DFT results

- monoclinic cobalt(II) iodate (Co(IO₃)₂) [P2₁]: r2SCAN+U (remark: the magnetic order is undecided) magnetic moment 0.33 μ_B/atom